DFT results

O vacancy with added N near the amorphous HfO2/amorphous In3GaZn2O8 interface, 6.4 Å into the amorphous In3GaZn2O8 from interface 1 by HISS (remark: one site in one model; a metastable level in HSE06; the glass itself may hold the carrier; includes a wider rearrangement of the stack; the same calculation in HSE06 missed its lab check) => (+2/+1) charge transition level above the VBM of amorphous In3GaZn2O8 3.04 eV
β-Si3N4 in P63/m, C on N's site next to C on N's site, charge -1, spin 1/2, on the N site with 3 Si at a mean 1.73 Å and the N site with 3 Si at a mean 1.73 Å, about C3h symmetry, nucleus: N with 3 Si at 1.74 Å, 3.0 Å from the atom with the most spin, mean of 2 alike by r2SCAN on HSE06 geometries (remark: this charge is never the stable one) => quadrupolar coupling constant CQ for nitrogen-14 -2.26 MHz, Voronoi spin population of the atom 0.028 electrons
amorphous mixed oxide of indium, gallium and zinc in the atomic proportions 5:1:3, O atom (neighbours Zn at 1.92 Å (which has 4 O), In at 2.04 Å (6 O), In at 2.06 Å (6 O)), defect-free, quenched sample 4, 1 eV broadening, energy scale calibrated to ZnO's measured peak by r2SCAN with half a core hole (remark: not checked against measurements; a learned potential made the glass) => X-ray absorption cross-section σ at O K-edge peak 1 of 4 0.88 Mb, σ_abs at O K-edge peak 2 of 4 0.88 Mb, O K-edge XANES peak cross-section (peak 3 of 4) 0.77 Mb, O K-edge XAS peak cross-section (peak 4 of 4) 0.42 Mb
2H-AlN, pair made of the H interstitial and a Ge atom occupying an Al lattice site, in its lowest form at each charge by HSE06 hybrid DFT (remark: not checked against measurements) => P_min (q = 0), lowest principal value of the elastic dipole tensor Pij (P > 0 for expansion) 2.7 eV, intermediate eigenvalue of the elastic dipole tensor in charge state 0 (positive for lattice expansion) 3.1 eV, largest principal value of the elastic dipole tensor in charge state 0 (positive for lattice expansion) 8.5 eV
GaInO4Zn in P2/m, Re atom occupying a Ga lattice site, with its cations ordered, net spin 1 μB at charge +3 and 2 μB at charge +2 by HISS => configuration coordinate displacement ΔQ for the +3/+2 transition 2.17 amu^½ Å, largest atomic displacement between the +3 and +2 charge states 0.09 angstrom
the aqueous oxidation of the Ge-H bond of GeH2(SiH3)-H (a cluster model of SiGe) by H2O2, 3 further explicit waters, etchant at 1 mol/L, one-step oxidation by LC-ωPBE-D3(BJ)/SMD//B3LYP-D4 (remark: this method missed its lab check) => complexation free energy at 25 °C (reactant complex minus separated reactants) 28.2 kJ mol⁻¹, relative Gibbs free energy of the TS (separated reactants = 0, 25 °C, forms Ge-O and H-O, breaks Ge-H and O-O, transfers 4 H) 191.9 kJ mol⁻¹, G_rel of the product complex (25 °C, reference: infinitely separated reactants) -336.7 kJ mol⁻¹
a free-standing (001) film of 6 cation layers cut from polar orthorhombic (Pca21) HfO2, polar axis c, 1×2 cell, with 2 × (OH⁻ added on the positive face and H⁺ added on the negative face), doped with 2 La for Hf and 1 O vacancy per 52 Å² cell, dopants in the outermost cation layer at the polarization's positive face by PBEsol on r2SCAN+rVV10 geometries (remark: not checked against measurements; sensitive to the arrangement of H) => change in vacuum-level offset upon doping (positive-polarization face minus negative-polarization face) -0.33 eV
triply charged cation [Bi(C2H3N3)(H2O)7]³⁺ in water, square antiprismatic, singlet, ligand bound by 1 ring N, protonated at ring N; ligand, in any protonation state: 1,2,4-triazole by ωB97M-V/SMD//B3LYP-D4 with no outer waters => orbital energy of the HOMO -10.838 eV, LUMO energy (may be a diffuse state) 0.346 eV, continuum solvation energy -1697.3 kJ mol⁻¹, μ about the COM 4.91 D
tungsten at the Σ7 (21-30)[0001] symmetric tilt grain boundary in hcp ruthenium, one solute atom per 0.61 nm² by RPBE (remark: only its sign in r2SCAN was checked against measurements; the host has moments that may be an artifact) => Rice-Wang embrittlement energy per solute atom, signed negative for embrittlers and positive for cohesion enhancers, solute at its lowest-energy site on either fracture surface -0.04 eV
monoclinic HfO2 in P21/c, N on O's site, threefold O site, charge -1, no free-carrier scattering, averaged over directions by r2SCAN + T-matrix and Boltzmann transport (remark: this method missed its lab check on dopants that give free carriers; the defect's scattering is probably a little low; the host's anharmonic force constants fit less well than usual) => defect concentration nd that lowers κL by 10% at 300 K 4.4e+20 cm⁻³
isolated system of one neutral vanadium atom and one neutral niobium atom, lowest electronic state found, the interaction energy over the bare nuclei's repulsion by scalar-relativistic r2SCAN (remark: not checked against measurements) => V(r)/[Z₁Z₂e²/(4πε₀r)] at a separation of 0.6 Å 0.0397, V(r)/[Z₁Z₂e²/(4πε₀r)] at a separation of 0.7 Å 0.0270, V(r)/[Z₁Z₂e²/(4πε₀r)] at a separation of 0.8 Å 0.0175
Mo((CH3)3CN)2(N(CH3)2) adsorbed on Si-terminated Mo3Si(110) by rev-vdW-DF2 (remark: this method missed its lab check) => energy of formation from Mo(s), CH4(g), NH3(g) and H2(g) 5.68 eV